Compound	System	Functional	Remark	Result
pristine platinum (111) surface	one impact of a neutral 14.3 eV Xe atom, target at 0 K, bombarded at 45° to the normal, line of incidence 1.40 and 1.12 Å from two Pt atoms in the top surface plane, depth zero at the highest host atom, negative on the vacuum side	r²SCAN molecular dynamics	one trajectory, not a mean	depth coordinate of the projectile at time 1.3 fs -4.30 Å; depth coordinate of the projectile at time 16.5 fs -3.80 Å; depth coordinate of the projectile at time 30.6 fs -3.34 Å; depth coordinate of the projectile at time 44.8 fs -2.88 Å; depth coordinate of the projectile at time 59 fs -2.42 Å; depth coordinate of the projectile at time 73.7 fs -1.98 Å
p(2×2)-reconstructed Si(100) (initially bare, buckled dimers) after an uptake of 13.5 F atoms nm⁻²	one impact of a neutral 25 eV Ar atom, incident along the normal, on a line that passes 1.99 Å from F 0.9 Å above the top and 1.23 Å from F 0.2 Å below the top, slab at 0 K, depths below the host's highest atom, negative above it	r²SCAN molecular dynamics	one trajectory, not a mean	depth coordinate of the projectile at time 1.2 fs -3.55 Å; depth coordinate of the projectile at time 7.1 fs -2.90 Å; depth coordinate of the projectile at time 13 fs -2.25 Å; depth coordinate of the projectile at time 19 fs -1.60 Å; depth coordinate of the projectile at time 25.4 fs -0.96 Å; depth coordinate of the projectile at time 28.2 fs -0.70 Å
pristine tungsten (100) surface	one impact of a neutral 15 eV He atom, target at 0 K, bombarded at normal incidence, line of incidence 1.16 and 1.63 Å from two W atoms in the top surface plane, depth zero at the highest host atom, negative on the vacuum side	r²SCAN molecular dynamics	one trajectory, not a mean	depth coordinate of the projectile at time 18.7 fs 0.37 Å; depth coordinate of the projectile at time 23.7 fs 0.65 Å; depth coordinate of the projectile at time 26.7 fs 0.57 Å; depth coordinate of the projectile at time 30.2 fs 0.64 Å; depth coordinate of the projectile at time 43 fs -0.49 Å; depth coordinate of the projectile at time 52.6 fs -2.23 Å